1. TeSe3O (P1): r2SCAN+rVV10 electron mass within layers 2.1 m_e, electron density of states mass 3.5 m_e, effective density of conduction states at 300 K 1.7e+20 per cm³, distance to the next conduction band 0.50 eV, hole mass 1.6 m_e, hole mass within layers 1.6 m_e
2. Cs2Rb3SrBr6 (C2/m): r2SCAN+rVV10 mean Bader charge (Cs) 0.77 e, mean Bader charge (Rb) 0.78 e, mean Bader charge (Sr) 1.57 e, mean Bader charge (Br) -0.91 e
3. BaCaCdCl6 (P-31c): hybrid DFT (HSE06) calculated band gap 5.92 eV
4. KLiSrBr4 (P21/m): r2SCAN+rVV10 electrons per atom (filled shells, K 3p) 6.0, band centre from the valence band top (filled shells, K 3p) -12.09 eV, electrons per atom (filled shells, Br 4p) 5.8, band centre from the valence band top (filled shells, Br 4p) -1.26 eV
5. Mg3CoO4 (Cmmm): r2SCAN+U electrons per atom (filled shells, Co 3d) 7.2, band centre from the valence band top (filled shells, Co 3d) -2.48 eV, electrons per atom (filled shells, O 2p) 5.5, band centre from the valence band top (filled shells, O 2p) -2.90 eV
6. TaCo3 (I4/mmm): DFT (r2SCAN) field gradient Vzz (Ta) -4.61 ×10²¹ V/m², field gradient's asymmetry (Ta) 0.00, quadrupole coupling size (Ta) 353 MHz, highest NQR line (Ta) 75.7 MHz
7. Y2PdCu3Al4 (P-4m2): DFT (r2SCAN) field gradient Vzz (Y) 2.69 ×10²¹ V/m², field gradient's asymmetry (Y) 0.17, field gradient Vzz (Pd) -3.33 ×10²¹ V/m², field gradient's asymmetry (Pd) 0.00, quadrupole coupling size (Pd) 53.1 MHz, highest NQR line (Pd) 15.9 MHz
8. NaIn(TeO3)2 (Pbca): hybrid DFT (HSE06) calculated band gap 4.34 eV
9. NiIr2Pt (P4mm): DFT (r2SCAN) mean spins with what they induce (Ni) 0.55 μB
10. MgGe4V2O12 (P1): r2SCAN+U largest spin moment within a sphere 1.51 μB
11. Ca2Ir4GeSi3 (P-4m2): DFT (r2SCAN) calculated band gap with spin-orbit coupling 0.00 eV
12. Au6Ga2Al (P-62m): DFT (r2SCAN) absorption of a small sphere in water (400 to 700 nm) 11 μm²/μm³, absorption of a small sphere in water (700 to 1350 nm) 2.3 μm²/μm³